TASK predicts that V_P near the HfO2/InP(001) interface with In termination (distance into InP from interface 1 of 8.0 Å, interface 1 being the upper (001) face of InP with cation termination, against HfO2, neighbours 4 In) (remark: one site in one model; not converged with the cell's size; the same calculation in HSE06 missed its lab check) has a thermodynamic charge transition level ε(+1/-1) referenced to the InP valence band maximum of 0.85 eV. HISS gives H interstitial in the interfacial region of Al2O3 on In-terminated (001) InP (0.3 Å into the InP from interface 2, the lower cation-terminated (001) face of InP against Al2O3, bonded to 1 O at charge +1, bonded to 1 O at charge -1) (remark: one site in one model; one charge is only metastable; includes a wider rearrangement of the stack; the H stays a proton, with its electrons on the stack's own atoms; not converged with the cell's size; the same calculation in HSE06 missed its lab check) a thermodynamic charge transition level ε(0/-1) referenced to the InP valence band maximum of 1.93 eV.